Simulation summary

According to DFT-r2SCAN, Ti3Ta3Ru4Cu2 [P-3m1] ((0001) plane strained biaxially by +1.2%) has an atomic volume of 15.1 Å³ per atom.

According to PBE+U, Ba5Mg4Eu4 [I4/m] has an enthalpy of formation of 0.00 eV atom⁻¹.

According to DFT-PBE, HfZrMo2O8 [P2/m] (remark: doubtful) has a direction-averaged hole mass mh (harmonic mean) of 1.333 m_e and a largest atomic spin magnetic moment of 1.248 μ_B.

According to PET-OMAD-S (machine-learned potential), WO3 [P4/nmm] has a bulk modulus of 173 GPa. In experiments on WO3 (P21/c), the bulk modulus is 27 GPa.